Computed values

Formula, System, Method, Remark, Result
amorphous Al2O3 layer between (001)-oriented TaN electrodes, Ta atom (bonded to 5 N at 2.18 to 2.72 Å and 1 Ta at 2.98 Å; 2.4 Å into the electrode from the electrode's outer plane) in a stack, r2SCAN, "one small model of the interface; the stack has a lower, rebuilt form", Bader charge of Ta (ground state) 1.12 e
adsorbate-free Ta(110), "surface Ta atom (bonded to H and 10 Ta, and to Si of the adsorbate; level with the adsorbate-free surface's top heavy atom) beside reacted SiHCl3 (split into ClSi (on Ta), H (on Ta) and 2 × Cl (on Ta)), adsorption density 0.81 nm⁻²", r²SCAN on r²SCAN+rVV10 geometries, other products may be lower, "Bader charge of Ta (ground state) 0.24 e; Bader charge of Ta (with the core hole, counting its charge) -0.52 e"
additional tantalum atom in the amorphous SiO2 matrix, "charge state q = +3, lowest-energy site per supercell, averaged over supercells", r2SCAN, a learned potential made the glass, Bader charge of Ta 2.88 e; net spin moment 0.0 μB
additional tantalum atom in the amorphous Ni50Ta50 matrix, "seeded in the largest open-volume sites and relaxed, site-averaged", r2SCAN, a learned potential made the glass, Bader charge of Ta (at rest) 0.64 e; Bader volume of Ta (at rest) 15.5 Å³; magnetic moment of Ta (at rest) 0 μB; distance from Ta to its nearest atom (at rest) 2.46 Å
hydroxylated (0001) slab of wurtzite ZnO (bridging OH: 5.6 nm⁻²), "Ta atom (in C8H24N4Ta; bonded to 4 N, and to 2 O of the surface) of the adsorbed product of the step O-H* + Ta(NMe2)5 → O-Ta(NMe2)4* + HNMe2, adsorption density 0.92 nm⁻²", r²SCAN on r²SCAN+rVV10 geometries, the slab has an unscreened polarization field; the product may have lower forms, "Bader charge of Ta (ground state) 2.72 e; Bader charge of Ta (with the core hole, counting its charge) 2.48 e; adsorbate's gain of Bader electrons with the core hole (which overstates the charge transfer) 0.42"
Ta-for-Mo substitution in amorphous Mo2C, arithmetic mean over sites, r2SCAN, a learned potential made the glass, Bader charge of Ta 1.09 e; Bader volume of Ta 13.7 Å³; magnetic moment of Ta 0 μB; distance from Ta to its nearest atom 2.20 Å
bare (010) face of beta-Ga2O3, "Ta atom (in Cl4Ta; bonded to 4 Cl, and to 2 O of the surface) of reacted TaCl5 (split into Cl4Ta (on Ga and O) and Cl (on Ga)), adsorption density 0.73 nm⁻²", r²SCAN on r²SCAN+rVV10 geometries, "the surface is metastable, as it has a lower form; other products may be lower; less sure, as electrons probably drifted into a level that the hole pulls down", "Bader charge of Ta (with the core hole, counting its charge) 2.45 e; adsorbate's gain of Bader electrons with the core hole (which overstates the charge transfer) 0.64"
additional tantalum atom in the amorphous Ru80P20 matrix, "seeded in the largest open-volume sites and relaxed, site-averaged", r2SCAN, a learned potential made the glass, Bader charge of Ta (at rest) 1.47 e; Bader volume of Ta (at rest) 12.3 Å³; magnetic moment of Ta (at rest) 0 μB; distance from Ta to its nearest atom (at rest) 2.55 Å